{"formula": "Pd4GaGe3", "sg": "Pm", "xc": "r²SCAN", "mean energy of a set of vacancies [eV]": 1.20}
{"formula": "Cu2ZnSiTe2Se2", "sg": "C2, no. 5", "xc": "r2SCAN+rVV10", "density [g/cm³]": 5.60, "energy above competing phases [meV/atom]": 42, "cohesive energy [eV/atom]": 3.47}
{"formula": "Ba2Ga3Ge", "sg": "Fmmm", "case": "neutral Ga vacancy, Ga-rich", "xc": "r2SCAN+rVV10", "formation energy [eV]": 2.0}
{"formula": "Ag8Hg16In7TcSe32", "sg": "P1, no. 1", "xc": "r2SCAN+rVV10", "volume [Å³ per atom]": 28}